Calculated properties

Formula, Symmetry, Theory, Result, measured
K2AgNbS4, Fddd, r²SCAN, mass density 3.02 g/cm3; energy relative to competing phases -2 meV atom⁻¹; cohesive energy per atom 4.02 eV per atom, -
CsTh2(PO4)3, #15, r²SCAN, mass density 5.84 g/cm3; energy relative to competing phases -40 meV atom⁻¹; cohesive energy per atom 6.28 eV per atom, "CsTh2(PO4)3 (monoclinic, Cc): density = 6.014 g/cm³ (X-ray diffraction)"
ordered Mg0.875Cd0.0625Zn0.0625O, #123, r2SCANh, mass density 4.21 g/cm3; energy relative to competing phases 37 meV atom⁻¹, -
VOF2 (vanadium oxydifluoride), #9, r2SCAN+U, mass density 3.46 g/cm3; energy relative to competing phases 30 meV atom⁻¹, "VOF2 (phase not stated): density = 3.396 g/cm³ (293 K, pycnometry)"
Ba4Nb2WO12, #166, r²SCAN, mass density 6.73 g/cm3; energy relative to competing phases 16 meV atom⁻¹; cohesive energy per atom 6.41 eV per atom, -
Ni2CrSe4, #12, r²SCAN, mass density 6.39 g/cm3; energy relative to competing phases 56 meV atom⁻¹; cohesive energy per atom 3.75 eV per atom; DOS(EF) 0.39 per eV per atom, -
Cs2Pd3S4, #69, r2SCAN+rVV10, mass density 5.08 g/cm3; energy relative to competing phases -81 meV atom⁻¹; cohesive energy per atom 3.91 eV per atom, Cs2Pd3S4 (C2/m): density = 5.07 g/cm³ (X-ray)
Ta7Mo, #123, r2SCAN+rVV10, mass density 16.13 g/cm3; energy relative to competing phases 14 meV atom⁻¹; cohesive energy per atom 8.10 eV per atom; DOS(EF) 1.13 per eV per atom, -
Ge2SiS6, C2/c, r2SCAN+rVV10, mass density 2.92 g/cm3; energy relative to competing phases 47 meV atom⁻¹; cohesive energy per atom 3.96 eV per atom, -
Li4Co3Ti3Sb2O16, Cm, r2SCAN+U+rVV10, mass density 4.81 g/cm3; energy relative to competing phases 37 meV atom⁻¹, -
MnRh3, #221, r²SCAN, mass density 10.99 g/cm3; energy relative to competing phases 6 meV atom⁻¹; cohesive energy per atom 5.09 eV per atom; DOS(EF) 1.02 per eV per atom, -
CaNiAs2O7, P21/c, r2SCAN+U, mass density 4.20 g/cm3; energy relative to competing phases 19 meV atom⁻¹, -
Y2Cu2Si3, #63, r²SCAN, mass density 5.38 g/cm3; energy relative to competing phases 42 meV atom⁻¹; cohesive energy per atom 4.99 eV per atom; DOS(EF) 0.21 per eV per atom, -
SbTe, #225, r2SCAN+rVV10, mass density 6.73 g/cm3; energy relative to competing phases 139 meV atom⁻¹; cohesive energy per atom 2.62 eV per atom; DOS(EF) 0.59 per eV per atom, -
CaPd6Sn4, #187, r2SCAN+rVV10, mass density 9.18 g/cm3; energy relative to competing phases 10 meV atom⁻¹; cohesive energy per atom 4.52 eV per atom; DOS(EF) 0.30 per eV per atom, -
Ni2Zn2Ge, #164, r²SCAN, mass density 7.92 g/cm3; energy relative to competing phases 17 meV atom⁻¹; cohesive energy per atom 3.45 eV per atom; DOS(EF) 0.41 per eV per atom, -
matlockite (PbClF), P4/nmm, r²SCAN, mass density 7.09 g/cm3; energy relative to competing phases -42 meV atom⁻¹; cohesive energy per atom 3.68 eV per atom, "density = 7.12 g/cm³ (matlockite, measured specific gravity)"
BaZnPF, #129, r²SCAN, mass density 5.15 g/cm3; energy relative to competing phases -14 meV atom⁻¹; cohesive energy per atom 4.05 eV per atom, -
CuGaSnS4, #82, r²SCAN, mass density 4.10 g/cm3; energy relative to competing phases 32 meV atom⁻¹; cohesive energy per atom 3.70 eV per atom, -
layered lithium niobite, -, r²SCAN, mass density 5.75 g/cm3; energy relative to competing phases -116 meV atom⁻¹; cohesive energy per atom 6.03 eV per atom, -
Ti3Pb, P63/mmc, r²SCAN, mass density 7.66 g/cm3; energy relative to competing phases -8 meV atom⁻¹; cohesive energy per atom 4.36 eV per atom; DOS(EF) 0.74 per eV per atom, -
SnTa3S6, #193, r²SCAN, mass density 6.69 g/cm3; energy relative to competing phases -34 meV atom⁻¹; cohesive energy per atom 5.62 eV per atom; DOS(EF) 0.25 per eV per atom, -
Zr32C31, #221, r²SCAN, mass density 6.53 g/cm3; energy relative to competing phases 0 meV atom⁻¹; cohesive energy per atom 7.64 eV per atom; DOS(EF) 0.14 per eV per atom, -
Ag2HgGeTe3S, #8, r2SCAN+rVV10, mass density 6.48 g/cm3; energy relative to competing phases 37 meV atom⁻¹; cohesive energy per atom 2.84 eV per atom, -